Calculated properties

Task: estimate the r2SCAN+rVV10 result for HgBe₂Se₃ (Fdd2).
Answer: volume 20.4 Å³ per atom

Task: estimate the r2SCAN result for Ti₄MoBC₄ (I4/m).
Answer: volume 10.3 Å³ per atom

Task: estimate the r2SCAN, against HSE06's band edges result for interstitial Cl in Ag6SiO4(SO4) (I41/amd).
Answer: defect's acceptor level, above the valence-band top 0.71 eV and defect's deepest level, from the nearer band edge 0.20 eV

Task: estimate the PBEsol result for the (110) surface plane of Au₂TiAl (Fm3̄m).
Answer: work function 4.63 eV

Q: What does a fit to the RPA's screening (on r2SCAN's bands) give for stannite Cu₂ZnSiTe₄?
A: The inverse range of the screening is 1.19 Å⁻¹.

Task: estimate the r2SCAN+rVV10 result for the (102) surface plane of RaSc₂O₂ (I4/mmm).
Answer: surface energy 0.80 J/m²

Q: What does r2SCAN give for the (001) surface of Sr3Pt2Ga (Pnma)?
A: The surface energy is 0.61 J/m².

Task: estimate the r2SCAN+rVV10 result for the (221) surface of LuCrB4 (Cmmm) (no spin).
Answer: surface energy 2.99 J/m²

Task: estimate the r2SCAN result for Zn₂Sn₂As₃P (C2).
Answer: formation energy -0.26 eV per atom

Q: What does HSE06 give for InSiSe₃ (P3̄1m)?
A: The calculated least direct gap is 1.99 eV.

Q: What does r2SCAN+rVV10 give for CaZn₂Al₂ (I4/mmm)?
A: The formation energy is -0.33 eV per atom.

Task: estimate the r2SCAN+rVV10 result for InNb₃O₉ (Cc).
Answer: net magnetic moment 0.00 μB per atom